{"compound": "Ta₄Nb₃", "space_group": "No. 191", "system": "in the unit cell of Ta₄V₃", "method": "r2SCAN-L", "density of states within about 0.2 eV of the Fermi level [states/eV per atom]": 0.818}
{"compound": "Cu2Ge", "space_group": "Fm-3m", "method": "WC", "density of states within about 0.2 eV of the Fermi level [states/eV per atom]": 0.372, "mean Fermi velocity [10⁵ m/s]": 10.61}
{"compound": "ZrW₃", "space_group": "No. 71", "method": "PBEsol", "density of states within about 0.2 eV of the Fermi level [states/eV per atom]": 0.643, "mean Fermi velocity [10⁵ m/s]": 5.476}
{"compound": "Au₂CuSn₄", "space_group": "No. 12", "system": "pressure: 1 GPa", "method": "r2SCAN", "density of states within about 0.2 eV of the Fermi level [states/eV per atom]": 0.320}